Simulation summary

H_i in a-InGaZnO4 (quench rate 3 K/ps), charge: 0, H–Zn bond: 1.68 Å, H–Ga bond: 2.11 Å, nearest O to H: 2.34 Å by DFT-r2SCAN (remark: a learned potential made the glass) => net atomic charge of H from Bader analysis -0.19 e
phosphosilicate glass with one P to eight Si (modelled as Si32P4O74), reaction P-O + H2 → P-H + H-O of one molecule with one P-O bond, at one 1.59 Å bond picked as typical, with the attacked P bonded to 4 O, and the leaving O to 2 P at an angle of 133° to the bond by PBE0-D3(BJ) on r2SCAN+rVV10 geometries (remark: the glass is a bond-switching model) => calculated zone-centre energy gap of the cell prior to the molecule's arrival 7.79 eV, calculated Γ-point band gap of the supercell in the pre-reaction complex 7.85 eV, calculated Γ–Γ gap of the periodic cell in the product configuration 7.86 eV
3C-SiC (No. 216), Ni at an interstitial site (Ni_i), with 1 × 10²⁰ cm⁻³ of charge-neutral defects by HSE06 (partly with r2SCAN force constants) + T-matrix and Boltzmann transport (remark: the same calculation in r2SCAN missed its lab check; may not be converged in the phonon mesh) => kL (T = 300 K, boundary scattering length 20 nm) 32.5 W/m-K, kL (T = 300 K, boundary scattering length 100 nm) 75.3 W/m-K, kL (T = 300 K, boundary scattering length 1000 nm) 126 W/m-K
tetragonal ZrO2 (P42/nmc), on a (011) polar-phase template at -3% epitaxial strain, each phase in its own minimum-energy orientation by r2SCAN+rVV10 => theoretical density 6.095 g/cm3, effective polar-mode frequency 258 cm-1
interstitially incorporated Y in amorphous Si4O5N2, charge state +1, EF at midgap, averaged over the lowest-energy site of each cell by HSE06 on r2SCAN geometries (remark: not checked against measurements; a learned potential made the glass) => insertion energy relative to an isolated Y atom -6.05 eV
ScAl (Pm-3m), Cl trapped at a vacancy of Al by DFT-r2SCAN (remark: not checked against measurements) => log10 of the vacancy concentration per host atom required to trap 50% of the Cl at 100 °C -29.2, log10 of the vacancy concentration per host atom required to trap 50% of the Cl at 400 °C -16.6, log10 of the vacancy concentration per host atom required to trap 50% of the Cl at 800 °C -10.7
orthorhombic GeSe, B substitutional on Se (B_Se) by DD-RSH-CAM (remark: this charge state isn't settled) => nearest-neighbour distance dNN of B (neighbour: Ge), charge -3 2.07 angstrom, Δr(B) from the lattice site, q = -3 0.30 angstrom
amorphous silicon oxycarbide with 9% C and no H (modelled as Si42C10O64), reaction Si-O + H2O → Si-OH + H-O of one molecule with one Si-O bond, at one 1.63 Å bond picked as typical, with the attacked Si bonded to 3 O and 1 C, and the leaving O to 2 Si at an angle of 139° to the bond by rev-vdW-DF2 on r2SCAN+rVV10 geometries (remark: not checked against measurements; the glass is a bond-switching model; other bonds change too) => energy of the unreacted molecule adjacent to the bond vs. the isolated molecule and guest-free glass 0.52 eV
initially clean Cu(111) surface with Cl at a coverage of 4.6 × 10¹⁴ cm⁻², recoil ejection of Cl from the surface, outward normal impulse on an outermost chlorine atom bound to the surface via 3 copper neighbors, 0.66 nm² simulation cell at 0 K by r2SCAN molecular dynamics (remark: this method missed its lab check on differences between elements' cohesive energies) => threshold recoil energy Eth 3.60 eV, ratio of the recoil energy threshold to the removal energy with atoms held fixed 1.04
reaction TiCl2(NH3)⁺(g) → TiCl(NH3)⁺(g) + Cl(g) by ωB97M-V//ωB97X-D3(BJ) (remark: not checked against measurements) => dissociation energy (T = 0 K) 4.10 eV
InN (No. 186), slip by 1/3[1-100] on the (0001) plane, glide set, εxx = εyy = +2% with z along the slip-plane normal by LDA on r2SCAN geometries (remark: not checked against measurements) => unstable stacking energy, atoms relaxed only perpendicular to the fault plane 1382 mJ/m², generalised stacking fault energy at complete slip, with relaxation restricted to the normal direction 93.6 mJ/m²
amorphous phase of In-Ga-Zn-O with 5:1:3 cation stoichiometry, O atom (bonded to 3 In and 1 Zn at 1.98 to 2.39 Å), pristine, quenched model 2 by LAK on r2SCAN geometries (remark: such values missed their lab check; a learned potential made the glass) => ¹⁷O QCC (C_Q) 2.83 MHz